Computed values

We ran r2SCAN on a (101̄3)-oriented surface of Sc₄GaS₃ (P6₃/mmc, #194) and found that its surface energy is 0.97 J/m².
When a (113)-oriented surface of Sc₃PdGa₃ (C2/m, #12) is calculated with r2SCAN, the surface energy is 1.38 J/m².